[Tersoff (force field)] hexagonal GaN, +1.5% shear, axes [0001] and [11̄00]: strain energy E_s = 0.657 meV/atom, shear stress = 1.240 GPa
[PET-MAD-S 1.6 (machine-learned potential)] CsLiSnBr4Cl2 (C2), -3% biaxial strain in the (001) plane: strain energy E_s = 5.493 meV/atom, ⟨σ_∥⟩ (tension positive) = -0.873 GPa
[PBEsol+D3(BJ)] CdAg₂GeS₄ (I4̄, No. 82), (001)-plane biaxial strain: +2.25%: strain energy E_s = 3.072 meV/atom, ⟨σ_∥⟩ (tension positive) = 1.009 GPa
[PET-OMat-S+D3(BJ) (machine-learned potential)] MgTe (F4̄3m, No. 216), uniaxial [001] strain of -3.6%: strain energy E_s = 1.534 meV/atom, longitudinal stress in uniaxial tension (+) or compression (−) = -0.474 GPa
[AM05] Al3NAs2 (I-4m2), -0.75% uniaxial strain along [110]: strain energy E_s = 0.358 meV/atom, longitudinal stress in uniaxial tension (+) or compression (−) = -0.849 GPa
[r²SCAN-L] AlZn3 (R-3m), +1.5% biaxial strain in the (0001) plane (remark: doubtful: the k-mesh, or the interpolation on it, may be too coarse): strain energy E_s = 2.500 meV/atom, ⟨σ_∥⟩ (tension positive) = 0.880 GPa
[DFT-r2SCAN] SnCdAg₂STe₃ (Cm, No. 8), uniaxial [010] strain of -3%: strain energy E_s = 3.694 meV/atom, longitudinal stress in uniaxial tension (+) or compression (−) = -1.249 GPa
[DFT-PBEsol] CdCN2 (R-3m), +0.8% biaxial strain in the (11-20) plane: strain energy E_s = 0.956 meV/atom, ⟨σ_∥⟩ (tension positive) = 1.521 GPa
[DFT-r2SCAN] rh-In₂O₃, under biaxial strain of +1.5% in the (112̄0) plane, other dimensions fixed: strain energy E_s = 6.595 meV/atom, ⟨σ_∥⟩ (tension positive) = 5.342 GPa
[PET-OMAD-S (machine-learned potential)] bcc Mo, (111)-plane biaxial strain: -0.8%: strain energy E_s = 1.937 meV/atom, ⟨σ_∥⟩ (tension positive) = -2.532 GPa
[DFT-r2SCAN] Ag₂O₃ (Fdd2, No. 43), (100)-plane biaxial strain: -2%: strain energy E_s = 5.628 meV/atom, ⟨σ_∥⟩ (tension positive) = -3.684 GPa
[rSCAN] BaSe₂S (P4̄2₁m, No. 113), uniaxial [100] strain of -1%: strain energy E_s = 0.280 meV/atom, longitudinal stress in uniaxial tension (+) or compression (−) = -0.309 GPa
[DFT-PBEsol] ZrGeO₄ (Cmmm, No. 65), uniaxial strain ∥ [100]: -2.25%, transverse dimensions constant: strain energy E_s = 8.273 meV/atom, longitudinal stress in uniaxial tension (+) or compression (−) = -10.71 GPa
[PET-MAD-S 1.6 (machine-learned potential)] ordered Mo₀.₂₅W₀.₇₅O₃ (Pm, No. 6), (001)-plane biaxial strain: +0.8%: strain energy E_s = 1.365 meV/atom, ⟨σ_∥⟩ (tension positive) = 1.980 GPa
[r²SCAN+D3(BJ)-ATM] Fr2AgGaF6 (Fm-3m), +1.5% biaxial strain in the (111) plane, other dimensions held: strain energy E_s = 2.714 meV/atom, ⟨σ_∥⟩ (tension positive) = 1.601 GPa
[r²SCAN+D3(BJ)] SiTe2 (Ibam), -0.75% biaxial strain in the (001) plane: strain energy E_s = 0.324 meV/atom, ⟨σ_∥⟩ (tension positive) = -0.200 GPa
[optB88-vdW] ZnBeS₂ (P4̄m2, No. 115), uniaxial [001] strain of -1.5%: strain energy E_s = 1.068 meV/atom, longitudinal stress in uniaxial tension (+) or compression (−) = -1.251 GPa
[GFN1-xTB (tight binding)] laitakarite (Bi₄Se₃), (0001)-plane biaxial strain: +2%: strain energy E_s = 4.681 meV/atom, ⟨σ_∥⟩ (tension positive) = 1.366 GPa
[r²SCAN+D3(BJ)] Sr₂TeI₂ (P3̄m1, No. 164), (0001)-plane biaxial strain: -1%: strain energy E_s = 1.008 meV/atom, ⟨σ_∥⟩ (tension positive) = -0.386 GPa
[DFT-r2SCAN] In₂GeTe (I4̄2d, No. 122), (001)-plane biaxial strain: -1.6%: strain energy E_s = 3.266 meV/atom, ⟨σ_∥⟩ (tension positive) = -1.018 GPa
[Tersoff (force field)] ordered Ge₀.₃₇₅Si₀.₆₂₅ (R3m, No. 160), uniaxial [0001] strain of +0.8%: strain energy E_s = 0.672 meV/atom, longitudinal stress in uniaxial tension (+) or compression (−) = 1.286 GPa
[SevenNet-0 (machine-learned potential)] Pt₅W (P6̄2m, No. 189), uniaxial [11̄00] strain of +2%: strain energy E_s = 2.945 meV/atom, longitudinal stress in uniaxial tension (+) or compression (−) = 2.754 GPa
[vdW-DF3-opt1] GaAl₂B₂P₅ (Cm, No. 8), uniaxial [010] strain of +3%: strain energy E_s = 7.455 meV/atom, longitudinal stress in uniaxial tension (+) or compression (−) = 4.772 GPa
[DFT (LDA)] MgLaCuP2 (P3m1), -0.8% biaxial strain in the (11-20) plane: strain energy E_s = 1.412 meV/atom, ⟨σ_∥⟩ (tension positive) = -1.417 GPa